Calculated properties

LaLuO3 [P21/m], (100) surface, 11.9 Å film
functional: PBE0@PBE
ionization potential (IP): 6.97 eV

ordered Sn0.5Ge0.5Te [Cm, #8], (0 1 0)-oriented surface, slab thickness = 12.9 Å
functional: revPBE
surface energy per unit area: 0.18 J/m2

ordered In0.6Al0.4As [Imm2, #44], (1 0 0)-oriented surface, slab thickness = 8.4 Å
functional: PBE+D3
ionization potential (IP): 5.06 eV

rutile-type Br2Ca [P42/mnm, #136], (0 0 1)-oriented surface, slab thickness = 4.4 Å
functional: PBE
ionization potential (IP): 7.33 eV